{"compound": "Sr2MgNbO6", "space_group": "C2/m, No. 12", "method": "r2SCAN meta-GGA", "DOS within ~0.2 eV of EF [states/eV per atom]": 0.608}